Compound & Symmetry & Case & Method & Remark & Result & observed \\
\hline
Zn3PdAg & C2/c & - & HSE & - & lowest Γ-point phonon frequency excluding acoustic modes (imaginary reported as negative) 47.59 cm⁻¹ & - \\
trigonal Cd3Zn3SeTe5 & P3m1, No. 156 & under uniaxial strain of +3% in the [0001] direction, other dimensions fixed & r²SCAN & - & lowest Γ-point phonon frequency excluding acoustic modes (imaginary reported as negative) 21.57 cm⁻¹ & - \\
cubic NbNi2 & Fd-3m, No. 227 & - & vdW-DF & - & lowest Γ-point phonon frequency excluding acoustic modes (imaginary reported as negative) 38.70 cm⁻¹ & - \\
rhombohedral BSe & R-3m, No. 166 & P = 1 GPa & rev-vdW-DF2 & - & lowest Γ-point phonon frequency excluding acoustic modes (imaginary reported as negative) 127.7 cm⁻¹ & - \\
orthorhombic Si2CN4 & Aea2, No. 41 & under uniaxial strain of +2.4% in the [100] direction & HISS & - & lowest Γ-point phonon frequency excluding acoustic modes (imaginary reported as negative) 113.7 cm⁻¹ & - \\
Ni3Zn3Ge & R-3m & - & PET-OMat-S (machine-learned potential) & - & lowest Γ-point phonon frequency excluding acoustic modes (imaginary reported as negative) 78.63 cm⁻¹ & - \\
monoclinic CaPdO3 & C2/m, No. 12 & - & r²SCAN+D3(BJ)-ATM & - & lowest Γ-point phonon frequency excluding acoustic modes (imaginary reported as negative) -99.47 cm⁻¹; mean high-frequency relative permittivity 5.839; n_∞ (orientational average) 2.416 & - \\
cubic perovskite BaZrS3 & - & - & r²SCAN & - & lowest Γ-point phonon frequency excluding acoustic modes (imaginary reported as negative) 26.85 cm⁻¹; birefringence (n_e − n_o) 0.000 & - \\
CaAlGa2 & Cmcm & - & GGA-PBEsol & - & lowest Γ-point phonon frequency excluding acoustic modes (imaginary reported as negative) 78.54 cm⁻¹ & - \\
tetragonal YZn2Ga2 & I4/mmm, No. 139 & P = 4.5 GPa & LDA & - & lowest Γ-point phonon frequency excluding acoustic modes (imaginary reported as negative) 93.62 cm⁻¹ & - \\
hexagonal WZrMo2S8 & P-6m2, No. 187 & - & r²SCAN+D3(BJ) & - & lowest Γ-point phonon frequency excluding acoustic modes (imaginary reported as negative) 17.93 cm⁻¹ & - \\
rhombohedral Be2Zn3SSe4 & R3m, No. 160 & P = 2 GPa & GGA-PBEsol & - & lowest Γ-point phonon frequency excluding acoustic modes (imaginary reported as negative) 40.92 cm⁻¹; mean high-frequency relative permittivity 6.577; n_∞ (orientational average) 2.565; birefringence (n_e − n_o) 0.019 & - \\
tetragonal Ba4PBiO & I4mm, No. 107 & - & HSEsol & - & lowest Γ-point phonon frequency excluding acoustic modes (imaginary reported as negative) 32.78 cm⁻¹ & - \\
orthorhombic Cs2Li2TiTe4 & C222, No. 21 & - & GGA-PBEsol & - & lowest Γ-point phonon frequency excluding acoustic modes (imaginary reported as negative) 25.73 cm⁻¹ & - \\
tetragonal Cr3MnIn2 & P4mm, No. 99 & - & r²SCAN & doubtful & lowest Γ-point phonon frequency excluding acoustic modes (imaginary reported as negative) 87.22 cm⁻¹ & - \\
Hf5Ta & P-62m & - & r²SCAN & - & lowest Γ-point phonon frequency excluding acoustic modes (imaginary reported as negative) 69.76 cm⁻¹ & - \\
tetragonal LaPdP & I4_1md, No. 109 & - & GGA-PBEsol & - & lowest Γ-point phonon frequency excluding acoustic modes (imaginary reported as negative) 75.93 cm⁻¹ & - \\
Ta3MoN4 & P-6m2 & - & HSE & - & lowest Γ-point phonon frequency excluding acoustic modes (imaginary reported as negative) 161.0 cm⁻¹ & - \\
orthorhombic GaAl5P6 & C222, No. 21 & - & r²SCAN & - & lowest Γ-point phonon frequency excluding acoustic modes (imaginary reported as negative) 120.2 cm⁻¹; lattice thermal conductivity at 300 K, averaged over x, y and z 47.73 W m⁻¹ K⁻¹; Tr(κ_L)/3 at 300 K with zero isotopic mass variance 48.69 W m⁻¹ K⁻¹ & - \\
Rb2AuCl & Cmcm & +2.4% uniaxial strain along [010] & PET-OMAD-S (machine-learned potential) & - & lowest Γ-point phonon frequency excluding acoustic modes (imaginary reported as negative) 20.95 cm⁻¹ & - \\
1T-NbTe2 & - & - & LDA & - & lowest Γ-point phonon frequency excluding acoustic modes (imaginary reported as negative) 113.1 cm⁻¹ & - \\
EuMn2P2 & P-3m1 & on the lattice of EuMn2As2 & GGA-PBEsol & - & lowest Γ-point phonon frequency excluding acoustic modes (imaginary reported as negative) 111.9 cm⁻¹ & - \\
monoclinic BaAg2TiF8 & P2/m, No. 10 & +0.75% (100) biaxial strain & GGA-PBEsol & - & lowest Γ-point phonon frequency excluding acoustic modes (imaginary reported as negative) 33.57 cm⁻¹; mean high-frequency relative permittivity 2.990; n_∞ (orientational average) 1.729 & - \\
YFe2Ga2C & P4/mmm & +3% biaxial strain in the (001) plane, other dimensions held & PET-OMat-S (machine-learned potential) & - & lowest Γ-point phonon frequency excluding acoustic modes (imaginary reported as negative) 142.8 cm⁻¹ & - \\
SrCaLi & P4/nmm & - & r²SCAN & - & lowest Γ-point phonon frequency excluding acoustic modes (imaginary reported as negative) 63.83 cm⁻¹ & - \\
kesterite Cu2ZnSnS4 & - & under uniaxial strain of -1.5% in the [001] direction & r²SCAN & - & lowest Γ-point phonon frequency excluding acoustic modes (imaginary reported as negative) 76.28 cm⁻¹; lattice thermal conductivity at 300 K, averaged over x, y and z 9.671 W m⁻¹ K⁻¹; κ_lat ⊥ c at 300 K 9.573 W m⁻¹ K⁻¹; κ_L,c(300 K) 9.866 W m⁻¹ K⁻¹; Tr(κ_L)/3 at 300 K with zero isotopic mass variance 9.782 W m⁻¹ K⁻¹ & unstrained Cu2ZnSnS4 (I-4): thermal conductivity 4.72 W/(m K) (300 K) \\
La2W4SiGe3C2 & I4mm & +0.8% uniaxial strain along [110] & r²SCAN & - & lowest Γ-point phonon frequency excluding acoustic modes (imaginary reported as negative) 52.29 cm⁻¹ & - \\
tetragonal SrNiSi & P4/nmm, No. 129 & +0.5% (001) biaxial strain & r²SCAN & - & lowest Γ-point phonon frequency excluding acoustic modes (imaginary reported as negative) 82.81 cm⁻¹ & - \\
tetragonal HfPdCuSn2 & I-4m2, No. 119 & - & r²SCAN & - & lowest Γ-point phonon frequency excluding acoustic modes (imaginary reported as negative) 55.86 cm⁻¹ & - \\
YLu3Zr2P6 & Amm2 & - & GGA-PBEsol & - & lowest Γ-point phonon frequency excluding acoustic modes (imaginary reported as negative) 80.58 cm⁻¹ & - \\
orthorhombic Cs2TlCl3 & Immm, No. 71 & - & r²SCAN & - & lowest Γ-point phonon frequency excluding acoustic modes (imaginary reported as negative) -48.08 cm⁻¹ & - \\
cubic HfNbAl4 & F-43m, No. 216 & - & GGA-PBEsol & - & lowest Γ-point phonon frequency excluding acoustic modes (imaginary reported as negative) 134.0 cm⁻¹; e-ph coupling constant 0.292; electronic mean free path ℓ at 300 K 8.675 nm & - \\